## Ca-Cu-Pt compound CaCu4Pt (#187)
PBEsol results
density of states within about 0.4 eV of the Fermi level: 0.310 states/eV per atom
energy of mixing from CaCu5 and CaPt5 in the P6/mmm structure: -100.1 meV/atom

## ordered Pd2Ge0.5Si0.5 (#174)
PBEsol results
density of states within about 0.4 eV of the Fermi level: 0.222 states/eV per atom

## In2BP2As (#119), neutral In antisite on the As site, 30-atom cell
PBE results
remark: doubtful
density of states within about 0.4 eV of the Fermi level: 0.233 states/eV per atom

## lithium aluminum nickel selenide LiAlNi4Se8 (#119)
r2SCAN results
density of states within about 0.4 eV of the Fermi level: 0.637 states/eV per atom

## titanium niobium silicide TiNbSi4 (#22), Zr-on-Nb substitution, 1 in 6
LDA results
density of states within about 0.4 eV of the Fermi level: 0.272 states/eV per atom

## magnesium copper indium sulfide MgCuIn4S8 (#216)
PBE results
remark: doubtful
density of states within about 0.4 eV of the Fermi level: 0.315 states/eV per atom

## Sn3Ge3C2 (R3m)
LDA results
density of states within about 0.4 eV of the Fermi level: 0.446 states/eV per atom
highest zone-centre vibration of the computed cell: 1088 cm⁻¹

## Pa (Fm-3m), Ta substituting for Pa, 1 in 27
PBEsol results
density of states within about 0.4 eV of the Fermi level: 1.945 states/eV per atom

## Si3C2Ge (P21), As substituting for C (site 1 of 2), 1 in 8
rSCAN results
density of states within about 0.4 eV of the Fermi level: 0.133 states/eV per atom

## Nb3V2CN4 (#38), B-on-N substitution (site 2 of 4), 12.5% B
r2SCAN results
density of states within about 0.4 eV of the Fermi level: 0.490 states/eV per atom

## ordered Ba0.75Sr0.25 (#194), neutral Ba monovacancy, 24-atom cell
PBE results
density of states within about 0.4 eV of the Fermi level: 1.297 states/eV per atom

## HfWO4 (P-1)
r2SCAN results
density of states within about 0.4 eV of the Fermi level: 0.443 states/eV per atom

## TiB (Pnma)
r2SCAN results
density of states within about 0.4 eV of the Fermi level: 0.487 states/eV per atom

## SrCd (Pm-3m), Ba substituting for Sr, 1 in 16
r2SCAN results
density of states within about 0.4 eV of the Fermi level: 0.710 states/eV per atom

## TaNbN2 (P-6m2)
TPSS results
density of states within about 0.4 eV of the Fermi level: 0.183 states/eV per atom

## NiAsSe (#198), N-on-Se substitution, 1 in 8
PBE results
density of states within about 0.4 eV of the Fermi level: 0.499 states/eV per atom